Ta2Mo5 [C2/m, monoclinic] (on the lattice of V2Mo5) was studied in HSE06, where its computed band-gap energy equals 0.00 eV.

Within HSE12s, K2H4CoTe2O10 [P-1, triclinic] is found to have a computed band-gap energy of 2.25 eV.